Task: estimate the r²SCAN+rVV10 result for cubic IrTl2NaCl6 in #225.
Answer: E(VB) − E(VB−1) 0.00 eV

Task: estimate the r²SCAN+rVV10 result for orthorhombic MgSr2BaSe4 in #63.
Answer: E(VB) − E(VB−1) 0.04 eV

Task: estimate the r²SCAN+rVV10 result for triclinic C10H22 (decane) in #2.
Answer: E(VB) − E(VB−1) 0.00 eV

Task: estimate the r²SCAN+rVV10 result for monoclinic MgBaGeS4 in #11.
Answer: E(VB) − E(VB−1) 0.69 eV

Q: What does r²SCAN give for KAgS2O7 in P-1?
A: The E(VB) − E(VB−1) is 0.00 eV.

Q: What does r²SCAN+rVV10 give for orthorhombic Ag2CsI3 in #62?
A: The E(VB) − E(VB−1) is 0.00 eV.

Task: estimate the r²SCAN+rVV10 result for cubic AgRb2AsCl6 in #225.
Answer: E(VB) − E(VB−1) 0.99 eV

Task: estimate the r²SCAN+rVV10 result for triclinic C22H24O4S2 in #2.
Answer: E(VB) − E(VB−1) 0.33 eV

Q: What does r²SCAN give for GaV3O9 in C2/c?
A: The E(VB) − E(VB−1) is 0.04 eV.

Q: What does r²SCAN give for Na2Li2PdO4 in C2/m?
A: The E(VB) − E(VB−1) is 0.04 eV.

Task: estimate the r²SCAN+rVV10 result for monoclinic C2H10O3S in #14.
Answer: E(VB) − E(VB−1) 0.00 eV

Task: estimate the r²SCAN+rVV10 result for tetragonal Bi4PtMg10 in #87.
Answer: E(VB) − E(VB−1) 0.00 eV